[r2SCAN with HSE06 band edges] Sn deposited on BeTe (110) (remark: this method failed a lab check: a barrier's change between two contacts on one III–V crystal; this method failed a lab check: a barrier's change between two nitrides or other such compounds on Si or Ge): electron Schottky barrier = 1.63 eV, hole Schottky barrier = 0.78 eV
[DFT-r2SCAN] Rh3Te2 deposited on 6H-SiC (0001): energy per unit interface area = 0.73 J/m2